Calculated properties

N on O's site with added H near the interface of amorphous HfO2 on amorphous In3GaZn2O8, 0.5 Å into the amorphous In3GaZn2O8 from interface 1 by r²SCAN (remark: one site in one model; includes a wider rearrangement of the stack; not checked against measurements) → binding energy (positive if bound) relative to interstitial H 6.3 Å into the amorphous In3GaZn2O8, Fermi level at mid-gap of amorphous In3GaZn2O8 0.76 eV, E_bind (> 0 if bound) relative to interstitial H 6.3 Å into amorphous In3GaZn2O8, EF at CBM (a-In3GaZn2O8) 1.44 eV